First-principles data

Formula & Symmetry & Theory & Real relative permittivity (n² − k²) at 633 nm & Optical dielectric constant (imaginary part, 633 nm) \\
\hline
Sr2Mg3In & R-3m & DFT-r2SCAN & -11 & 11 \\
Ba2Ag3Zn4Sn & P-4m2 & DFT-r2SCAN & -13 & 20 \\
BaCu2Ga & R-3m & DFT-r2SCAN & -7.8 & 13 \\
WCo2B4 & Immm & DFT-r2SCAN & 2.0 & 27 \\
Ca2Sn2As3 & C2/m & r2SCAN+rVV10 & 7.4 & 11 \\
NbCoRuIn & F-43m & DFT-r2SCAN & 22 & 20 \\
Eu3Pd2 & R-3 & DFT-r2SCAN & -2.6 & 15 \\
WRhPt3 & C2/c & DFT-r2SCAN & 1.9 & 49 \\